PBE run on tetragonal ordered Ga₀.₈Al₀.₂As (#82) finished: calculated minimum direct energy gap = 0.491 eV [experimental value: Ga0.8Al0.2As (alloy, F-43m): band gap = 1.76 eV (film, low temperature, -400 mV bias, photocurrent onset)]
PBEsol run on Zr4AgCu (C2/m) finished: mean atomic volume = 19.7 Å³/atom